DFT results

Q: What does derived from AMSET without the carriers' screening of phonons (r2SCAN's bands fitted to HSE06's, with spin-orbit coupling), and from the phonons' Boltzmann equation (r2SCAN) give for Ba₃BiN (P6₃/mmc, #194)?
A: The figure of merit zT at 600 K and optimal hole doping, with κl scaled from its 300 K value is 0.334.